Simulation summary

HSE03 run on SnTeSe4 [C2/m] finished: theoretical smallest direct gap = 0.849 eV, hole mass (harmonic mean over directions) = 0.406 m_e
LDA run on LaSeCl [Pnma] finished: theoretical smallest direct gap = 1.188 eV
HSE06 run on PbAl₂S₄ [I422] finished: theoretical smallest direct gap = 3.247 eV
evGW0@r2SCAN run on BiNS₂F₆ [Cmmm], +0.75% shear strain between [100] and [010] finished: theoretical smallest direct gap = 5.609 eV